formula	space group	case	theory	remark	electron effective mass [m_e]
Al3As2Sb	I-4m2	-	DFT-PBEsol	doubtful	0.33
monoclinic GaSe	C2/m, monoclinic	two-dimensional (2D) nanosheet, layer number N = 1	DFT (LDA)	-	0.25